Calculated properties

With r2SCAN+rVV10, we obtain for the ligand transfer F* + SiCl2(CH3)2 → Cl* + SiFCl(CH3)2, which hands Cl to a top Zn atom (originally bonded to 4 F and 1 O) on fluorine-passivated wurtzite ZnO(10-10) with 11.9 fluorine atoms per nm² (surface area of 1.34 nm² per cell) (remark: the surface is metastable, as it has a lower form) a Bader charge of the reacting F atom at the transition state of -0.82 e, a Bader charge of the reacting Si atom at the transition state of 2.94 e and a Bader charge of the reacting Cl atom at the transition state of -0.69 e.
Calculations on the ligand transfer F* + SiCl2(CH3)2 → Cl* + SiFCl(CH3)2, which hands Cl to a top Al atom (originally bonded to 3 O and 3 F) on fluorinated α-Al2O3(0001) with 15.3×10¹⁴ F/cm² (surface area of 1.37 nm² per cell) with r2SCAN+rVV10 yield a Bader charge of the reacting F atom at the transition state of -0.92 e, a Bader charge of the reacting Si atom at the transition state of 2.86 e and a Bader charge of the reacting Cl atom at the transition state of -0.74 e.
Calculations on the etch step *ReF4 + *F → ReF5(g) (the Re is an adatom, and takes F from the terrace) on Re(0001) with 1.0×10¹⁴ F/cm² on its terrace (surface area of 1.05 nm² per cell) with r2SCAN+rVV10 yield a Bader charge of the reacting F atom at the transition state of -0.67 e.
With r2SCAN+rVV10, we obtain for the ligand transfer F* + SiHCl(CH3)2 → Cl* + SiHF(CH3)2, which hands Cl to the added Al atom (originally bonded to 5 F) on α-AlF3(01-12) with one added AlF3 unit (1.92 nm² cell) a Bader charge of the reacting F atom at the transition state of -0.89 e, a Bader charge of the reacting Si atom at the transition state of 2.90 e and a Bader charge of the reacting Cl atom at the transition state of -0.78 e.
With r2SCAN+rVV10, we obtain for the ligand transfer F* + SiCl4 → Cl* + SiFCl3, which hands Cl to a top Si atom (originally bonded to 3 N and 1 F) on β-Si3N4(0001) with 6.0 F and 6.0 NH per nm² (1.50 nm² cell) a Bader charge of the reacting F atom at the transition state of -0.91 e and a Bader charge of the reacting Cl atom at the transition state of -0.72 e.
Calculations on the etch step *RuF3 + *F → RuF4(g) (the Ru is an adatom, and takes F from the terrace) on Ru(0001) with 8.9×10¹⁴ F/cm² on its terrace (surface area of 1.01 nm² per cell) with r2SCAN+rVV10 yield a Bader charge of the reacting F atom at the transition state of -0.62 e.
Calculations on the etch step *WO2 + *F → WO2F(g) (the W is an adatom, and takes F from the terrace) on W(110) with 0.9 F per nm² on its terrace (1.13 nm² cell) with r2SCAN+rVV10 yield a Bader charge of the reacting F atom at the transition state of -0.73 e.